Crystal, Case, Theory, Remark, Result
Ru(10-10) with 4.4 F per nm² on its terrace, "etch step *RuF4 + *F → RuF5(g) (the Ru is an adatom, and takes F from the terrace), 0.92 nm² cell", rev-vdW-DF2//r²SCAN+rVV10, not checked against measurements; a structure isn't fully relaxed; its electronic state is in doubt; other bonds change too; r2SCAN+rVV10's magnetism here may be an artefact; the open-shell product is less sure, "overall barrier (largest rise from any state to a later one, desorption included) 5.51 eV"
upward diffusion of subsurface nitrogen at the Si/Ti-terminated (210) facet of TiSi, "axes b < c < a, the most weakly bound atom of an adsorbed layer of 10.3 N atoms/nm² (10 per cell), with the others left on the surface, from its most stable site 2.15 to 4.3 Å deep to that up to 2.15 Å deep", rev-vdW-DF2, "not checked against measurements; the layer reconstructs the surface, and other reconstructions may be lower", overall barrier (without zero-point energy) 1.23 eV; zero-point correction to the barrier -0.01 eV; rate prefactor (300 °C) 6.2e+12 s⁻¹
outward diffusion of N at the Si/Ti-terminated Ti5Si3(0001) surface, "the most weakly bound atom of an adsorbed layer of 10.4 N atoms/nm² (5 per cell), with the others left on the surface, from its most stable site up to 2.15 Å deep to that on the surface", rev-vdW-DF2, "not checked against measurements; metastable, as a structure with one of the layer's atoms under the surface lies lower; the highest saddle may be that of a move along the surface", overall barrier (without zero-point energy) 3.66 eV
"aminated monoclinic HfO₂(001), with 3.8 bridging NH₂ and 3.8 bridging OH per nm²", "etch step *Hf + *OH + HF(g) + NH3(g) → *Hf-F + H2O(g) + NH3(g) (HF turning OH into H2O, with NH3 as the proton's relay), 1.06 nm² cell", ωB97M-V//r²SCAN+rVV10, "not checked against measurements; a higher saddle may lie on the way; other bonds change too; the barrier may be largely the molecule's release from another site; the path doesn't form the gaseous product; the surface is metastable, as it has a lower form", "overall barrier (largest rise from any state to a later one, desorption included) 1.57 eV"